Calculated properties

Compound  System  Theory  Remark  Result
amorphous Ga-Zn oxide (Ga:Zn = 1:2)  O atom (bonded to 1 Ga and 3 Zn; 2.79 Å from the defect) at interstitial H (charge -1; as H on metal; nearest metals Zn at 1.7 Å, Ga at 1.7 Å, Ga at 2.7 Å, Zn at 2.8 Å and Zn at 3.1 Å)  DFT (r2SCAN)  such values missed their lab check; a learned potential made the glass; usually not the lowest form at this charge  quadrupole coupling C_Q of ¹⁷O 1.70 MHz; field-gradient asymmetry η 0.71
non-crystalline In-Ga oxide of metal composition In:Ga = 3:1  O atom (bonded to 3 In and 1 Ga at 1.83 to 2.55 Å), no defects, quench #7  r2SCAN with semicore states  such values missed their lab check; a learned potential made the glass  quadrupole coupling C_Q of ¹⁷O 2.79 MHz
non-crystalline Ga-Zn oxide of metal composition Ga:Zn = 5:1  O atom (bonded to 2 Ga and 1 Zn; 3.76 Å from the defect) at interstitial H (charge +1; as a hydroxyl; nearest metals Ga at 2.5 Å, Ga at 2.5 Å, Ga at 2.8 Å, Zn at 3.1 Å and Zn at 3.3 Å)  HSE06 on r2SCAN geometries  such values missed their lab check; a learned potential made the glass  quadrupole coupling C_Q of ¹⁷O 7.12 MHz
a-InGaZnO4 obtained at a quenching rate of 270 K ps⁻¹  O atom (bonded to 3 In and 1 Zn; 2.96 Å from the defect) at an O vacancy with one H 4.6 Å away (charge +1; as H on metal; the missing O was bonded to 1 In and 3 Zn; the metals nearest to the vacant site are Zn at 1.9 Å, Zn at 2.3 Å, In at 2.6 Å, Zn at 2.9 Å and Ga at 3.2 Å)  DFT (r2SCAN)  such values missed their lab check; a learned potential made the glass; includes a lasting rearrangement of the glass  quadrupole coupling C_Q of ¹⁷O -2.05 MHz; field-gradient asymmetry η 0.64
amorphous InGaZnO_x (In/Ga/Zn molar ratio 3/1/2)  O atom (bonded to 1 In, 1 Ga and 1 Zn; to 2 In, 1 Ga and 1 Zn without the defect; 2.90 Å from the defect) at interstitial H (charge -1; as H on metal; nearest metals Zn at 1.7 Å, In at 1.9 Å, In at 2.2 Å, In at 2.8 Å and In at 3.2 Å)  LAK on r2SCAN geometries  such values missed their lab check; a learned potential made the glass; usually not the lowest form at this charge  quadrupole coupling C_Q of ¹⁷O 2.49 MHz
amorphous InGaZnO_x (In/Ga/Zn molar ratio 3/2/1)  O atom (bonded to 1 In, 1 Ga and 1 Zn at 1.82 to 2.13 Å), no defects, quench #8  LAK on r2SCAN geometries  such values missed their lab check; a learned potential made the glass  quadrupole coupling C_Q of ¹⁷O 2.92 MHz
non-crystalline In-Zn oxide of metal composition In:Zn = 2:1  O atom (bonded to 2 In and 2 Zn at 1.95 to 2.29 Å), no defects, quench #4  r2SCAN with semicore states  such values missed their lab check; a learned potential made the glass  quadrupole coupling C_Q of ¹⁷O 1.51 MHz
amorphous In-Ga-Zn oxide (In:Ga:Zn = 10:1:1)  O atom (bonded to 2 In and 1 Zn; 3.08 Å from the defect) at an O vacancy holding two H (charge 0; as two H on metals; the missing O was bonded to 2 In and 1 Ga; nearest metals In at 1.8 Å, In at 2.1 Å, Ga at 2.9 Å, In at 3.2 Å and In at 3.5 Å)  HSE06 on r2SCAN geometries  such values missed their lab check; a learned potential made the glass  quadrupole coupling C_Q of ¹⁷O 4.60 MHz
amorphous In-Ga-Zn oxide (In:Ga:Zn = 2:1:3)  O atom (bonded to 3 In and 1 Zn; 2.68 Å from the defect) at interstitial H (charge +1; as a hydroxyl; nearest metals Ga at 2.5 Å, In at 2.5 Å, Ga at 2.8 Å, Zn at 2.9 Å and In at 2.9 Å)  HSE06 on r2SCAN geometries  such values missed their lab check; a learned potential made the glass  quadrupole coupling C_Q of ¹⁷O 2.25 MHz
non-crystalline In-Zn oxide of metal composition In:Zn = 1:5  O atom (bonded to 3 Zn; to 4 Zn without the defect; 2.52 Å from the defect) at an O vacancy (charge +2; the missing O was bonded to 1 In and 2 Zn; nearest metals In at 2.1 Å, Zn at 2.3 Å, Zn at 2.4 Å, Zn at 3.1 Å and Zn at 3.1 Å)  HSE06 on r2SCAN geometries  such values missed their lab check; a learned potential made the glass  quadrupole coupling C_Q of ¹⁷O 2.79 MHz
amorphous InGaZnO_x (In/Ga/Zn molar ratio 5/1/3)  O atom (bonded to 2 In and 1 Ga; 3.79 Å from the defect) at an O vacancy with one H 3.7 Å away (charge +1; as H on metal; the missing O was bonded to 3 In and 1 Zn; the metals nearest to the vacant site are Zn at 1.6 Å, In at 2.1 Å, In at 2.6 Å, Zn at 3.0 Å and In at 3.0 Å)  DFT (r2SCAN)  such values missed their lab check; a learned potential made the glass  quadrupole coupling C_Q of ¹⁷O 3.66 MHz; field-gradient asymmetry η 0.66
non-crystalline In-Zn oxide of metal composition In:Zn = 1:1  O atom (bonded to 2 In and 2 Zn; 2.82 Å from the defect) at interstitial H (charge -1; as H on metal; nearest metals Zn at 1.7 Å, Zn at 1.8 Å, Zn at 2.8 Å, Zn at 3.1 Å and In at 3.5 Å)  DFT (r2SCAN)  such values missed their lab check; a learned potential made the glass; usually not the lowest form at this charge  quadrupole coupling C_Q of ¹⁷O 2.90 MHz; field-gradient asymmetry η 0.28